{"formula": "Rb2Ca2SbBi", "sg": "P4mm", "case": "uniaxially strained by +1.5% along [100]", "xc": "r2SCAN+D4", "lowest Γ-point phonon frequency excluding acoustic modes (imaginary reported as negative) [cm^-1]": 43.57, "relative permittivity ε_r (electronic contribution, averaged over directions)": 5.749, "orientationally averaged refractive index in the long-wavelength limit": 2.398}
{"formula": "hexagonal perovskite NiBaO3", "case": "-0.75% (10-10) biaxial strain", "xc": "DFT (r2SCAN)", "computed energy gap [eV]": 1.66}
{"formula": "Li2NaAs", "sg": "R3m", "case": "fixed NaLi2P cell", "xc": "mBJ+SOC", "computed lowest direct band-gap energy E_dir [eV]": 1.413}
{"formula": "RuCaBa2S6", "sg": "I4/m", "xc": "hybrid DFT (HSE06)", "remark": "doubtful", "computed energy gap [eV]": 1.38}
{"formula": "Zr2SSe2Te", "sg": "P3m1", "xc": "r2SCAN+D3(BJ)", "lowest Γ-point phonon frequency excluding acoustic modes (imaginary reported as negative) [cm^-1]": 24.87}
{"formula": "ordered Hg0.25Mg0.75Se", "sg": "P-43m", "xc": "optB86b-vdW", "enthalpy of formation [eV/atom]": -0.98}
{"formula": "In3HfN4", "sg": "Pm-3m", "case": "+1.6% biaxial strain in (110), no Poisson relaxation", "xc": "DFT-LDA", "DOS within ~0.2 eV of E_F [states/eV per atom]": 0.270}
{"formula": "AlSH", "sg": "P-6m2", "xc": "SCAN", "enthalpy of formation [eV/atom]": -0.20}